Calculated properties

Compound & Space group & System & Theory & Remark & Result \\
\hline
PF$_{3}$* adlayer on Mo–Si-terminated tetragonal MoSi$_{2}$(110) & - & slab area 1.25 × 10⁻¹⁴ cm² per cell & harmonic free energies on optB88-vdW//rev-vdW-DF2 & not checked against measurements; rough, and ignores reactions & thermodynamic equilibrium coverage (T = 300 °C, p = 10 Pa PF$_{3}$) 4.8 per nm²; thermodynamic equilibrium coverage (T = 400 °C, p = 10 Pa PF$_{3}$) 3.2 per nm² \\
gaseous GaCl3(PH3) & - & name: trichloro(phosphine)gallium & PBE0-D3(BJ)//ωB97X-D3(BJ) & not checked against measurements & VIE 10.48 eV; adiabatic electron affinity EA_ad (anion fragments into a weakly bound complex) 1.38 eV; VDE (anion optimizes to a loose complex of fragments) 3.37 eV \\
(CH$_{3}$)$_{3}$CNH adsorbed on the Si-terminated TaSi$_{2}$(10-12) surface & - & - & optB88-vdW//rev-vdW-DF2 & the same calculation in rev-vdW-DF2 missed its lab check & formation energy referenced to gas-phase CH$_{4}$, NH$_{3}$ and H$_{2}$ 1.05 eV \\
fluorinated wurtzite ZnO(0001), with 5.6 bridging F per nm² & - & surface Zn atom (bonded to 3 O and 2 F; 1.1 Å below the surface's top heavy atom; one of 6 alike) & r²SCAN ΔSCF on r²SCAN+rVV10 geometries & its lab check passed, but had no case like this; the slab has an unscreened polarization field; its calibration, in a metal, may not carry over & zinc 2p3/2 ionisation energy referred to the vacuum level and calibrated against one measured line 1027.23 eV \\
amorphous HfO$_{2}$ surface with an OH density of 6.7 nm⁻² & - & reaction O-[C4H12NSi]* + HfCp2Me2 → O-Hf(C5H5)2Me* + [C4H12NSi]Me (HfCp2Me2 = bis(cyclopentadienyl)dimethylhafnium) at a full inhibitor layer of bis(dimethylamino)dimethylsilane (bound by SiMe2(NMe2)2 + H* → SiC4H12N* + C2H7N; 1.7 per nm²), 1.19 nm² of surface per supercell & HSE06-D3(BJ)//r²SCAN+rVV10 & not checked against measurements; a higher saddle may lie on the way; from a constrained structure, not a true saddle; one patch of a glass that a learned potential made & energy of the transition state with respect to the separated reactants 2.81 eV; reaction barrier from the adsorbed state 3.55 eV \\
interstitial O in amorphous InGaZnO4 (cooled at 270 K/ps) & - & at a site where it rests at charge 0 as a peroxide ion, with O bonded to Ga at 2.10 Å, In at 2.19 Å, Ga at 2.28 Å, and O bonded to In at 2.22 Å, In at 2.24 Å, Fermi level at the conduction band minimum, against ½O2 & HSE06 & a learned potential made the glass; not checked against measurements, and a related check on crystals missed; one site in one model & formation energy in charge state 0 1.01 eV \\
methylated amorphous SiO2 (a model of SiOCH), with 2.8 Si-CH3 and 1.4 OH per nm² & - & (dimethylamino)dimethyl(3,3,3-trifluoropropyl)silane adsorbed, 1.45 nm² cell, gas at 10 Pa & transition-state theory on ωB97M-V//r²SCAN+rVV10 & not checked against measurements; one patch of a glass that a learned potential made; the slab may have a lower form & log10 θ$_{mol}$,eq (fractional, non-reactive) at 250 °C -6.8 \\
the aqueous cleavage of the Si-O bond of SiF3-OSi(OH)F2 (a cluster model of SiO2) by HF & - & 3 further explicit waters, etchant at 1 mol/L, associative path & ωB97M-V/C-PCM//B3LYP-D4 & this method missed its lab check & Gibbs free energy of TS4 (Si–O cleavage and H transfer) relative to the separated reactants at 25 °C 20.0 kJ/mol; Gibbs free energy of the product complex relative to the separated reactants at 25 °C 23.2 kJ/mol \\
amorphous oxide with a metal composition of In:Ga:Zn = 1:1:2 & - & O atom (bonded to 2 In and 1 Ga; 3.43 Å from the defect) at an O vacancy holding one H (charge -1; as H on metal; the missing O was bonded to 1 In and 2 Zn; nearest metals Zn at 1.6 Å, Zn at 1.9 Å, In at 2.0 Å, Zn at 3.0 Å and Zn at 3.1 Å) & r²SCAN & such values missed their lab check; a learned potential made the glass; it may ionize in a larger cell; metals trap two of the electrons, and in HSE06 such forms are almost never as stable as charge +1 & ¹⁷O quadrupolar coupling constant C_Q 4.46 MHz; electric field gradient asymmetry parameter 0.42 \\
aqueous [Sn(OH)2(H2O)] & - & distorted trigonal pyramidal, singlet & B3LYP-D4/C-PCM with no outer waters & - & r(O–H) for the most positive H 0.973 Å; zero-point energy (ZPE) 127.3 kJ/mol; co-ordination number of the tin centre 3 \\
cubic aluminum arsenide & F-43m, no. 216 & antiphase boundary on (110), with in-plane displacement from the ideal configuration, p-type, carrier density 10×10²⁰ cm⁻³ & LDA on r²SCAN geometries & not checked against measurements & planar fault energy 749 mJ/m² \\
SiH$_{2}$Cl* on acac-precovered NiSi(111) (mixed Ni–Si termination, 1.9 acac ligands/nm²) & - & 1.54 nm² cell, acac: acetylacetonate & rev-vdW-DF2 & - & nearest-neighbor distance from adsorbate Si to surface Si 2.28 Å; nearest surface Ni distance from adsorbate Si 2.54 Å; nearest surface Ni distance from adsorbate H 1.68 Å; length of the longest Si-H bond within the adsorbed species 1.59 Å; Si–Cl bond length in the adsorbate 2.09 Å \\